[HSE06] Mg3CdTe4 (space group P-43m), Na incorporated on the Mg sublattice (Na_Mg), alloy with ordered site occupancies: Na–Te nearest-neighbour bond length for charge +1 = 2.84 Å, sodium displacement from the lattice site in the +1 charge state = 0.80 Å
[HSE06] 2H-MoTe2, interstitial Na atom (Na_i): Na–Te nearest-neighbour bond length for charge +1 = 2.85 Å, Na–Te nearest-neighbour bond length for charge 0 = 2.84 Å